According to harmonic transition-state theory on optB88-vdW//rev-vdW-DF2, HCOOH* → HCO* + OH* on ruthenium(0001) with a preadsorbed acac layer of 2.5 acac per nm² (1.59 nm² cell, acac: acetylacetonate) (remark: the same calculation in rev-vdW-DF2 missed its lab check on clean surfaces' barriers; any barrier to entering the layer is left out) has a base-10 logarithm of the reaction probability per incident gas molecule at 300 °C, if not blocked by the layer of 0.0.

According to harmonic transition-state theory on optB88-vdW//rev-vdW-DF2, the reaction (CH3)2NNH2* → N(CH3)2* + NH2* on Ir(111) precovered with 1.9 (EtCp) per nm² (1.61 nm² cell) (remark: the same calculation in rev-vdW-DF2 missed its lab check on clean surfaces' barriers; any barrier to entering the layer is left out; may be too fast, as any rise to the separated fragments isn't counted) has a base-10 logarithm of the reaction probability per incident gas molecule at 300 °C, if not blocked by the layer of 0.0.

According to harmonic transition-state theory on r2SCAN+rVV10//rev-vdW-DF2, the dissociation of adsorbed HCOOH into adsorbed HCOO and H on N(CH3)2-precovered Mo(321) (3.6 N(CH3)2 per nm²) (1.11 nm² cell) (remark: the same calculation in rev-vdW-DF2 missed its lab check on clean surfaces' barriers; any barrier to entering the layer is left out) has a base-10 logarithm of the reaction probability per incident gas molecule at 300 °C, if not blocked by the layer of 0.0.

At the harmonic transition-state theory on RPBE//rev-vdW-DF2 level, the reaction Rh(acac)(cod)* → Rh(cyclo[CH2CH2CHCHCH2CHCHCH])(acac)* + H* on Rh(211) precovered with 7.3 CO per nm² (1.78 nm² cell, acac: acetylacetonate, cod: 1,5-cyclooctadiene) (remark: any barrier to entering the layer is left out; may be too fast, as any rise to the separated fragments isn't counted) shows a base-10 logarithm of the reaction probability per incident gas molecule at 300 °C, if not blocked by the layer of -44.4.

According to harmonic transition-state theory on RPBE//rev-vdW-DF2, the reaction Co(acac)2* → Co(acac)* + acac* on Co/Si-terminated CoSi(100) precovered with 10.2 H per nm² (1.56 nm² cell, acac: acetylacetonate) (remark: DFT didn't follow the whole path; may be too fast, as any rise to the separated fragments isn't counted) has a base-10 logarithm of the reaction probability per incident gas molecule at 300 °C, if not blocked by the layer of -27.3.

According to harmonic transition-state theory on rev-vdW-DF2, dissociation of adsorbed SiHCl3 into SiHCl2* and Cl* on the Ru/Si-terminated (110) surface of CsCl-type RuSi at an O precoverage of 12.3 nm⁻² (0.97 nm² cell) (remark: this method missed its lab check on clean surfaces' barriers; the layer has a lower arrangement that the search missed; the barrier may be too high, as the path starts above the reactants' lowest state; the surface itself rearranges; counts from the reactant's rearranged layer; the top may be too high, as its layer is in a higher form than the reactant's; the search may have missed a lower arrangement of the layer; may include a further rebuilding of the surface) has a base-10 logarithm of the reaction probability per incident gas molecule at 300 °C, if not blocked by the layer of -27.3.

According to harmonic transition-state theory on RPBE//rev-vdW-DF2, the reaction RhCl(CO)2* → RhCl(CO)* + CO* on Si-terminated MnP-type RhSi(011) (axes b < a < c) precovered with 12.6 H per nm² (1.58 nm² cell) (remark: the barrier may be too high, as the path starts above the reactants' lowest state; the saddle has no imaginary mode on a rigid slab; the layer rearranges into a higher form than its reference, and a lower one may exist; may be too fast, as any rise to the separated fragments isn't counted) has a base-10 logarithm of the reaction probability per incident gas molecule at 300 °C, if not blocked by the layer of -8.8.

At the harmonic transition-state theory on RPBE//rev-vdW-DF2 level, the Si3H8* → SiH3SiH2SiH2* + H* elementary reaction on Si-terminated IrSi ((011) facet, axes b < a < c) with an F precoverage of 5.1 per nm² (1.57 nm² cell) (remark: any barrier to entering the layer is left out) shows a base-10 logarithm of the reaction probability per incident gas molecule at 300 °C, if not blocked by the layer of -9.4.